Computed values

formula & space group & method & result \\
\hline
C20H10ClFN2O & No. 2 & r²SCAN+rVV10 & magnitude of e²qQ/h at the Cl site 69.3 MHz; Cl NQR frequency ν_NQR (highest line) 34.8 MHz; electric field gradient (EFG) Vzz at fluorine nuclei 27.3 ×10²¹ V/m²; fluorine electric field gradient (EFG) asymmetry parameter 0.22 \\
Fr2NaInAs2 & No. 72 & r²SCAN+rVV10 & magnitude of e²qQ/h at the As site 100 MHz; As NQR frequency ν_NQR (highest line) 50.1 MHz \\
C21H15ClO2S & P-1 & r²SCAN+rVV10 & magnitude of e²qQ/h at the Cl site 68.7 MHz; Cl NQR frequency ν_NQR (highest line) 34.4 MHz \\
ZnGeF4 & No. 15 & r²SCAN+rVV10 & magnitude of e²qQ/h at the Ge site 44.9 MHz; Ge NQR frequency ν_NQR (highest line) 6.96 MHz \\
Pd2AuGa & No. 123 & DFT (r2SCAN) & magnitude of e²qQ/h at the Ga site 6.68 MHz; Ga NQR frequency ν_NQR (highest line) 3.34 MHz \\
Ru2NbIn & No. 123 & DFT (r2SCAN) & magnitude of e²qQ/h at the Nb site 30.4 MHz; Nb NQR frequency ν_NQR (highest line) 5.06 MHz; electric field gradient (EFG) Vzz at indium nuclei -4.76 ×10²¹ V/m²; indium electric field gradient (EFG) asymmetry parameter 0.00; magnitude of e²qQ/h at the In site 88.9 MHz; In NQR frequency ν_NQR (highest line) 14.8 MHz \\
Y10RuIn3 & P63/mmc & DFT (r2SCAN) & magnitude of e²qQ/h at the In site 140 MHz; In NQR frequency ν_NQR (highest line) 21.5 MHz \\
LaCu2AlSn & No. 129 & DFT (r2SCAN) & magnitude of e²qQ/h at the Al site 4.32 MHz; Al NQR frequency ν_NQR (highest line) 1.30 MHz; electric field gradient (EFG) Vzz at tin nuclei 5.96 ×10²¹ V/m²; tin electric field gradient (EFG) asymmetry parameter 0.00 \\
RbMgMnCl6 & C2 & r²SCAN+U+rVV10 & magnitude of e²qQ/h at the Mg site 3.49 MHz; Mg NQR frequency ν_NQR (highest line) 0.941 MHz; electric field gradient (EFG) Vzz at manganese nuclei -4.11 ×10²¹ V/m²; manganese electric field gradient (EFG) asymmetry parameter 0.03; magnitude of e²qQ/h at the Mn site 32.8 MHz; Mn NQR frequency ν_NQR (highest line) 9.84 MHz \\
Sr2Cu4InGe3 & P-4m2 & DFT (r2SCAN) & magnitude of e²qQ/h at the In site 205 MHz; In NQR frequency ν_NQR (highest line) 34.1 MHz \\
SrIn & No. 51 & DFT (r2SCAN) & magnitude of e²qQ/h at the In site 44.3 MHz; In NQR frequency ν_NQR (highest line) 7.27 MHz \\
NbVO4 & No. 5 & r²SCAN+U & magnitude of e²qQ/h at the V site 7.40 MHz; V NQR frequency ν_NQR (highest line) 1.52 MHz \\